compound & symmetry & system & theory & remark & result \\
\hline
ZrO$_2$($\bar{1}$11) (monoclinic, hydroxylated, bridging OH at 4.5 nm⁻²) & - & surface Zr atom (bonded to 6 O, and to O of the adsorbate; 1.6 Å below the adsorbate-free surface's top heavy atom) beside adsorbed atomic O, coverage 0.75 per nm² & r2SCAN+rVV10 & a bond of the surface opens & minimum Zr–O bond length 2.00 Å; longest Zr-O bond distance 2.43 Å; interatomic distance of the Zr-O bond (substrate to adsorbate) 2.26 Å \\
wurtzite AlN & - & pair made of zirconium incorporated on the aluminum sublattice and the nitrogen vacancy, charge 0, spin 1, about Cs symmetry, nucleus: Zr with 4 N at 2.10 to 2.86 Å, part of the defect and with the most spin & DD-PBE0 on HSE06 geometries & - & Voronoi spin population of the atom 0.786 electrons \\
TS2 of the F⁻-mediated Si-Si bond cleavage in water for the silicon model cluster Si(OH)$_3$-SiF$_3$ & - & 3 further explicit waters, etchant at 1 mol/L, associative path; at this point: Si-Si breaks & B3LYP-D4/C-PCM & - & distance between the central Si and the leaving Si 2.913 Å; modulus of the imaginary frequency ω$_i$ 111 1/cm \\
bixbyite In$_2$O$_3$ & - & pair made of carbon incorporated on the oxygen sublattice and titanium incorporated on the indium sublattice, charge +2, spin 1/2, on the In site with 6 O at a mean 2.19 Å, about C1 symmetry, nucleus: In with 5 O at 2.13 to 2.22 Å and 1 C at 2.46 Å, 2.46 Å from the atom with the most spin & DD-PBE0 on HSE06 geometries & the isotropic part lacks core polarization & A$_{iso}$(¹¹⁵In) 316 MHz; axial hyperfine parameter b for indium-115 (with A∥ = a + 2b) 28.0 MHz \\
monoclinic HfO$_2$ & - & pair made of silicon incorporated on the hafnium sublattice and tungsten incorporated on the hafnium sublattice, in its lowest form at each charge & HSE & the supercell may bias an open shell's anisotropy; it may have changed its form; not checked against measurements & strain-induced shift in formation energy under -2% in-plane biaxial strain on (001), charge state q = 0 -569 meV \\
gaseous InMe2(NCO) & - & name: (isocyanato)dimethylindium & binary-encounter-Bethe (BEB) theory on G0W0 levels//ωB97X-D3(BJ) & not checked against measurements & Maxwellian electron-impact ionization rate coefficient at T$_e$ = 2 eV 3.1e-16 m³/s; Maxwellian electron-impact ionization rate coefficient at T$_e$ = 3 eV 2.6e-15 m³/s; Maxwellian electron-impact ionization rate coefficient at T$_e$ = 5 eV 1.8e-14 m³/s; Maxwellian electron-impact ionization rate coefficient at T$_e$ = 10 eV 9.9e-14 m³/s \\
a 2-atom Sb cluster on α-cristobalite SiO2(101) with 2.4 OSiMe3 and 2.4 OH per nm² & - & unreacted with the surface & r2SCAN+rVV10 & this method missed its lab check; may include a change of the surface itself; an atom lies within the surface & total energy difference, heaped or upright configuration minus flat-lying configuration -0.08 eV \\
the reaction HI* → H* + I* on Mo(110) precovered with 12.5 CO per nm² & - & 1.12 nm² cell & harmonic transition-state theory on r2SCAN+rVV10//rev-vdW-DF2 & the same calculation in rev-vdW-DF2 missed its lab check on clean surfaces' barriers; the saddle is mainly another motion than the bond's breaking & log10(k$_1$/s⁻¹), forward step, T = 200 °C 7.3; log10(k$_1$/s⁻¹), forward step, T = 300 °C 8.0; log10(k$_1$/s⁻¹), forward step, T = 400 °C 8.5; log10(k$_{rev}$/s⁻¹) at 300 °C, per site at unit coverages -6.4; decadic logarithm of the reactive sticking coefficient at 300 °C in the absence of blocking by the layer -4.7 \\
Langmuir–Hinshelwood step NH$_3$* + O* → NH$_2$* + OH* on the (111) surface of Ir precovered with 9.7 O per nm² & - & 1.03 nm² cell & optB88-vdW//rev-vdW-DF2 & the same calculation in rev-vdW-DF2 missed its lab check on clean surfaces' barriers; the layer rearranges into a higher form than its reference, and a lower one may exist; the search may have missed a lower arrangement of the layer & reaction barrier referenced to the separately adsorbed reactants 0.70 eV; reverse activation barrier from the separately adsorbed products 0.07 eV; difference in gas-referenced transition-state energy between the covered and clean surfaces (covered − clean) 0.99 eV \\
Si & Fd$\bar{3}$m & tantalum interstitial at the 90° Shockley partial, Burgers vector 1/6⟨112⟩, line along ⟨110⟩, glide plane (111), core structure: glide set, with the single-period reconstruction, one defect per 15.4 Å of line & r²SCAN & - & nearest-neighbor distance of Ta at the dislocation core, charge state 0 2.38 Å; Loewdin partial charge of the tantalum atom at the dislocation core, for overall defect charge 0 0.17 e; Hirshfeld μ(Ta), core site, charge state 0 0.47 μ_B; distance of the lowest-energy site from the dislocation core centre, charge state 0 1.1 Å; excess Voronoi volume of its most stable site in the clean dislocation core, for charge state 0 2.1 % \\
HfO$_2$ (polar orthorhombic, No. 29) doped with Y and W on 12.5% and 6.25% of the cation sites respectively & - & stress-free, one quasi-random Hf26Y4W2O64 cell & GGA-PBEsol & not checked against measurements & tr(ε$_∞$)/3 5.21 \\
B1 MgO & - & hafnium incorporated on the magnesium sublattice, net spin 1 μB at charge +1 and 2 μB at charge 0 & HSE & - & mass-weighted displacement ΔQ between charge states +1 and 0 1.30 amu^½ Å; largest atom displacement on changing charge state, +1/0 0.11 Å \\
one substitutional hafnium atom on the molybdenum sublattice 4.6 Å beneath the Mo/Si-terminated (110) facet of tetragonal-phase MoSi$_2$ & - & - & rev-vdW-DF2 & - & Hf height above the topmost atoms of the clean surface -4.51 Å; distance of Hf from the ideal lattice position 0.05 Å; nearest Hf–Si separation 2.66 Å; nearest Hf–Mo separation 3.21 Å; Bader charge of the hafnium atom 1.13 e; maximum host-atom displacement Δr$_{max}$ 0.11 Å \\
clean (0001) surface of β-Si$_3$N$_4$ & - & surface N atom (bonded to 2 Si, and to C of the adsorbate; 0.3 Å below the adsorbate-free surface's top heavy atom; one of 2 alike) beside intact adsorbed hexafluoroacetylacetone (enol), coverage 0.67 per nm² & r2SCAN on r2SCAN+rVV10 geometries & the surface is metastable, as it has a lower form; at best metastable, as a reacted form is lower & atoms-in-molecules (AIM) charge on N in the ground state -1.88 e; Bader charge on core-ionised N, counting the hole's positive charge -1.51 e; highest minus lowest initial-state N 1s core-level shift (CLS) among like atoms 0.29 eV \\
a-Ga-Zn-O (cation ratio Ga:Zn = 5:1) & - & Ga atom (bonded to 4 O; 3.88 Å from the defect) at an O vacancy holding one H (charge +1; as H on metal; the missing O was bonded to 2 Ga and 1 Zn; nearest metals Ga at 1.8 Å, Ga at 2.2 Å, Zn at 2.4 Å, Ga at 2.9 Å and Ga at 3.1 Å) & r²SCAN & such values missed their lab check; a learned potential made the glass; the sign means little, as η is near 1 & ⁷¹Ga quadrupolar coupling constant C_Q -10.4 MHz; asymmetry parameter η of the electric field gradient tensor 0.93 \\
reactant complex of the gas-phase ligand exchange Ni(Me-amd)2 + AlH3 → NiH(Me-amd) + AlH2(Me-amd) & - & singlet; Me-amd: N,N'-dimethylacetamidinate & ωB97M-V//ωB97X-D3(BJ) & not checked against measurements; spin-contaminated & relative enthalpy ΔH at 298 K (isolated reactants taken as zero) -142.0 kJ mol⁻¹ \\